First-principles data

Formula & Space group & Method & Formation energy per atom [eV per atom] \\
\hline
TaRu3B & Pm-3m & PBE & -0.32 \\